formula  symmetry  case  method  remark  result
TaNb₄Cu₄Si₄  I4/m, No. 87  zinc substitutional on copper, 1 in 8  PBEsol  -  density of states N(E) averaged over approximately E_F ± 0.4 eV 0.321 states/eV per atom
Y₅Ag  P4/mmm, No. 123  -  WC  -  density of states N(E) averaged over approximately E_F ± 0.4 eV 1.525 states/eV per atom
Pd₃AuBi₂Sb₆  R3̄, No. 148  -  SCAN+rVV10  -  density of states N(E) averaged over approximately E_F ± 0.4 eV 0.380 states/eV per atom
ordered Mg₀.₈₇₅Zn₀.₁₂₅  P6̄m2, No. 187  neutral magnesium antisite on the zinc site, 48-atom cell  HISS  doubtful  density of states N(E) averaged over approximately E_F ± 0.4 eV 0.272 states/eV per atom
Ti3Se2S3Te  P1  -  rev-vdW-DF2  -  density of states N(E) averaged over approximately E_F ± 0.4 eV 0.382 states/eV per atom; energy relative to the composition-weighted average of Ti₃S₅Te and Ti₃Se₅Te in their P31m forms -0.962 meV/atom
W3ReSe7Te  Pm  -  rVV10  -  density of states N(E) averaged over approximately E_F ± 0.4 eV 0.231 states/eV per atom
Ba6GaSb2  P31m  neutral O interstitial, 27-atom cell  HSE06  -  density of states N(E) averaged over approximately E_F ± 0.4 eV 0.540 states/eV per atom
Ca₂MgAu₃Al₄  C222, No. 21  lead substitutional on aluminum (site 1 of 3), 1 in 12  r²SCAN  -  density of states N(E) averaged over approximately E_F ± 0.4 eV 0.464 states/eV per atom
La₅Zn₂Te  I4/mcm, No. 140  -  HISS  -  density of states N(E) averaged over approximately E_F ± 0.4 eV 0.795 states/eV per atom
Ti₂In₅  P4/mbm, No. 127  magnesium substitutional on indium (site 2 of 2), 1 in 20  PBEsol  -  density of states N(E) averaged over approximately E_F ± 0.4 eV 0.703 states/eV per atom
PtAu₂Zn  I4̄m2, No. 119  manganese substitutional on platinum, 1 in 8  r²SCAN  -  density of states N(E) averaged over approximately E_F ± 0.4 eV 0.270 states/eV per atom; spin polarisation of the electronic states near the Fermi level -9.13 %; net spin magnetic moment per cell 4.471 μ_B; largest on-site spin moment 4.311 μ_B
Ca₂RhPdN  P4/mmm, No. 123  neutral calcium antisite on the palladium site, 40-atom cell  optPBE-vdW  doubtful: the average over energy may be far from the value at the Fermi level itself, and can even change the other way  density of states N(E) averaged over approximately E_F ± 0.4 eV 0.414 states/eV per atom
Nb5W  Cmmm  neutral W-on-Nb antisite (next to 8 Nb), 24-atom cell  PBEsol  -  density of states N(E) averaged over approximately E_F ± 0.4 eV 1.135 states/eV per atom
ordered Sn₀.₂₅Ge₀.₇₅  R3̄m, No. 166  -  AM05  -  density of states N(E) averaged over approximately E_F ± 0.4 eV 0.065 states/eV per atom
LaFeAl₁₁  P1̄, No. 2  neutral interstitial hydrogen atom, 26-atom cell  HSE06  -  density of states N(E) averaged over approximately E_F ± 0.4 eV 0.348 states/eV per atom
Ti₆Al₂N  P3̄m1, No. 164  zinc substitutional on aluminum, 1 in 6  BEEF-vdW  -  density of states N(E) averaged over approximately E_F ± 0.4 eV 1.025 states/eV per atom
SrPb₃Cu₂O₄F₄  Amm2, No. 38  -  PBEsol  -  density of states N(E) averaged over approximately E_F ± 0.4 eV 0.293 states/eV per atom; energy relative to the composition-weighted average of Sr₂CuO₂F₂ and Pb₂CuO₂F₂ in their I4/mmm forms -2.987 meV/atom
Cu₂ZrTe₃  C2/m, No. 12  phosphorus substitutional on tellurium (next to 2 Cu and 2 Zr), 1 in 12  HSEsol  -  density of states N(E) averaged over approximately E_F ± 0.4 eV 0.216 states/eV per atom
Mg₅In  Cmmm, No. 65  neutral magnesium antisite on the indium site, 36-atom cell  GAM  -  density of states N(E) averaged over approximately E_F ± 0.4 eV 0.456 states/eV per atom
Sc₄GeAs₂Se  P2/m, No. 10  -  HSE12s  -  density of states N(E) averaged over approximately E_F ± 0.4 eV 0.146 states/eV per atom
ScTiSnN  P3̄m1, No. 164  neutral tin antisite on the titanium site, 32-atom cell  r²SCAN  -  density of states N(E) averaged over approximately E_F ± 0.4 eV 0.441 states/eV per atom
Pd2Au  I4/mmm  Zr substituting for Au, 1 in 9  HSE06  -  density of states N(E) averaged over approximately E_F ± 0.4 eV 0.612 states/eV per atom
RuWO₅  Amm2, No. 38  selenium substitutional on oxygen (next to 2 Ru and 1 W), 1 in 20  r²SCAN  doubtful: the cells may differ in a second way, such as a distortion that only some of them made, so their differences needn't come from the stated change  density of states N(E) averaged over approximately E_F ± 0.4 eV 0.216 states/eV per atom
Ti3TaGa2N2  P3m1  -  WC  -  density of states N(E) averaged over approximately E_F ± 0.4 eV 0.448 states/eV per atom